Calculated properties

compound	symmetry	method	theoretical least direct gap [eV]
SrAlSnH	P63mc	HSE06	1.21
SrAlRuO₅	C2/c, monoclinic	r2SCAN	1.30
Cu₂PtBr₆	P-31m, trigonal	HSE06	1.03
LiPO₃	Pbcm, orthorhombic	HSE06	7.86